Computed values

crystal & system & method & remark & decadic logarithm of the uptake rate ratio r(Mo(110))/r(AlN) at 150 °C & decadic logarithm of the uptake rate ratio r(Mo(110))/r(AlN) at 250 °C & decadic logarithm of the uptake rate ratio r(Mo(110))/r(AlN) at 350 °C \\
\hline
bare Mo(110) versus AlN(0001), with NH2 on three in four of the top Al atoms and NH3 on the rest & initial uptake of bis(ethylbenzene)molybdenum with no inhibitor, precursor supplied at 10 Pa & transition-state theory on optB88-vdW//r2SCAN+rVV10 (no better than guessing on published processes) & r2SCAN+rVV10 missed its lab check on sticking probabilities; first steps on ideal surfaces, not a film's selectivity; this approach missed its lab check on selectivity; uptake on AlN is rough; uptake on Mo(110) may be too high & 14.4 & 12.3 & 10.9 \\